Simulation summary

crystal, functional, remark, solute segregation energy from the preferred site in bulk tungsten (negative for binding) [eV]
grain boundary diffusion of H in bcc W along the Σ5(210)[001] symmetric tilt boundary, DFT (r2SCAN), this method missed its lab check, -1.02